When a substitutional W impurity at the Ge site in rutile germanium oxide (orientation-averaged, 1E20 defects/cm3, defect charge +1 e, 1 unpaired e⁻, free-carrier scattering not included) is calculated with r2SCAN + T-matrix and Boltzmann transport (remark: this method missed its lab check on dopants that give free carriers; leaves out scattering by the defect's spin or reorientation), the lattice thermal conductivity at 300 K (with only the defect's mass change) is 41.2 W/(m K).
We ran r2SCAN + T-matrix and Boltzmann transport on a substitutional O impurity at the Ge site in zinc blende Ge0.5Si0.5 (charge state -1, 1 unpaired e⁻, O relaxed off-site like an interstitial next to a vacancy, ordered model, free-carrier scattering excluded, Nd = 1×10²⁰ cm⁻³) (remark: this method missed its lab check on dopants that give free carriers; leaves out scattering by the defect's spin or reorientation; the real, disordered material conducts heat much less well) and found that its lattice thermal conductivity at 300 K (free paths limited by boundaries to 20 nm) is 6.60 W/(m K), its lattice thermal conductivity at 300 K (free paths limited by boundaries to 100 nm) is 11.6 W/(m K) and its lattice thermal conductivity at 300 K (free paths limited by boundaries to 1000 nm) is 18.4 W/(m K).